We ran r²SCAN+rVV10 on BaSrHg2O4 [C2/m] and found that its volume is 21.6 A^3/atom. We ran r²SCAN on GdAuBi [P63/mmc] and found that its volume is 26.6 A^3/atom. We ran r²SCAN+rVV10 on CsK$_2$Bi [Fm-3m] and found that its bulk modulus B$_0$ is 14 GPa. When Y$_3$Pt$_2$Ge$_5$ [Cmcm] is calculated with r²SCAN, the calculated energy gap is 0.00 eV.